- Cl4 F2 K1 Rb1 Si1 [Cm]: BLYP (remark: doubtful: it includes the strain energy of another functional's geometry) Rb2SiF2Cl4–K2SiF2Cl4 mixing energy (C2/m endmembers as reference) 2.265 meV/atom